| crystal | case | functional | remark | result |
|---|---|---|---|---|
| the Σ9 (771)/(-5-57)[1-10] asymmetric tilt grain boundary in diamond-cubic Si | - | DFT (PBEsol) | not checked against measurements; a lower structure may exist; may depend on the cell's size | separation energy 2.66 J m-2 |
| H-elimination step cyclo[CCCH2CH2CHCHCHCH2]* → cyclo[CCCH2CH2CCHCHCH2]* + H* on an Rh(211) slab | - | rev-vdW-DF2 | - | transition-state C–H bond length for the bond being broken 1.62 Å; rigid-slab imaginary frequency at the first-order saddle point, given as a positive number 812 cm⁻¹; Bader charge on the adsorbate in the transition state (net) -0.55 e; zero-point energy correction to the forward activation energy -0.24 eV |
| non-crystalline InGaZnO4 formed by cooling at 3 kelvin per picosecond | Zn atom (bonded to 4 O; to 5 O without the defect; 2.49 Å from the defect) at an O vacancy holding two H (charge +2; as one H on metal and a hydroxyl; the missing O was bonded to 1 In, 1 Ga and 2 Zn; nearest metals Ga at 1.9 Å, Zn at 2.1 Å, Zn at 2.5 Å, In at 2.6 Å and Ga at 3.5 Å) | HSE06 on r²SCAN geometries | such values missed their lab check; a learned potential made the glass; includes a lasting rearrangement of the glass | ⁶⁷Zn C_Q 26.4 MHz |
| HfO2/SiO2/Si(001) structure with nitridation of the SiO2 layer | Si atom (bonded to 3 N at 1.70 to 1.74 Å and 1 O at 1.72 Å; 0.3 Å into the amorphous HfO2 from the SiO2/HfO2 interface nearest the channel's lower face) in a stack | hybrid DFT (HSE06) | one small model of the interface | IAO partial charge on Si in the ground state 1.50 e |
| hydroxylated monoclinic HfO2(-111), with 2.3 terminal OH and 2.3 bridging OH per nm² | C atom (bonded to 2 H, O and C) of intact adsorbed BuOH, coverage 0.76 per nm² | PBEsol ΔSCF on r²SCAN+rVV10 geometries | not checked against measurements | core-level C 1s binding-energy shift (relative to C bonded to 2 H, O and C in gaseous BuOH) -0.34 eV |
| an adlayer of atomic I on Al-terminated RuAl(100) | 1.07 nm² cell | rev-vdW-DF2 | not checked against measurements | adlayer formation energy per adsorbate at 0.9/nm², with gas-phase I2 as the reference state -1.99 eV; adlayer formation energy per adsorbate at 1.9/nm², with gas-phase I2 as the reference state -1.97 eV; adlayer formation energy per adsorbate at 2.8/nm², with gas-phase I2 as the reference state -1.96 eV; adlayer formation energy per adsorbate at 3.7/nm², with gas-phase I2 as the reference state -1.95 eV; adlayer formation energy per adsorbate at 4.7/nm², with gas-phase I2 as the reference state -1.89 eV; adlayer formation energy per adsorbate at 5.6/nm², with gas-phase I2 as the reference state -1.83 eV |
| monoclinic (P21/c) Hf0.5Zr0.5O2 with Ba on 6.25% of the cation sites and compensating vacancies on 3.12% of the O sites | clamped to the polar phase's (001) plane at +2% biaxial strain, in its own lowest orientation, one quasi-random Hf15Zr15Ba2O62 cell | r²SCAN+rVV10 | - | volume per cation 35.26 Å3; average biaxial film stress σf (compressive negative) -1.8 GPa |
| In vacancy with added H near the amorphous Al2O3/amorphous In3GaZn2O8 interface | a-In3GaZn2O8 side of interface 1, d = 2.3 Å | hybrid DFT (HSE06) | one site in one model; includes a wider rearrangement of the stack; the passivant doesn't stay bonded at the defect; its depth differs with its charge; not checked against measurements | dissociation energy for release of a free H atom, EF = E_VBM of a-In3GaZn2O8 4.86 eV |
| amorphous ternary oxide containing indium and zinc in a mole ratio of 1 to 1 | O atom (bonded to 3 In and 1 Zn; 2.55 Å from the defect) at interstitial H (charge -1; as H on metal; nearest metals Zn at 1.7 Å, In at 1.8 Å, Zn at 2.5 Å, In at 2.8 Å and Zn at 3.3 Å) | HSE06 on r²SCAN geometries | such values missed their lab check; a learned potential made the glass; usually not the lowest form at this charge | ¹⁷O QCC (C_Q) 1.62 MHz |
| GaI3 adsorbed on the clean Cu(111) surface | non-dissociative adsorption, θ = 1.14 nm⁻² | r²SCAN+rVV10 | partly dissociated, with a bond stretched by over 18%; at best metastable, as a reacted form is lower in r2SCAN+rVV10 | net charge of the adsorbed species by Bader partitioning -0.64 e; adsorption-induced work function change -0.79 eV |
| gas-phase dissociative electron attachment e⁻ + ZrCp(NMe2)3 → ZrCp(NMe2)2 + NMe2⁻ | - | ωB97M-V//ωB97X-D3(BJ) | not checked against measurements | thermochemical threshold at 0 K 3.07 eV |
| amorphous SiO2 surface at a coverage of 4.1 Si-CH3 groups per nm² | C atom (in a molecule with no bond to the surface; bonded to H, C and N; 1.4 Å below the adsorbate-free surface's top heavy atom) of intact adsorbed imidazole, θ = 0.69 nm⁻² | r²SCAN on r²SCAN+rVV10 geometries | one small patch, and a learned potential made the glass | ground-state Bader charge of C 0.38 e; QTAIM charge of C in the presence of the core hole, including the hole's charge -0.79 e; core-hole-induced increase in the adsorbate's Bader electron count (overestimates CT) 0.08 |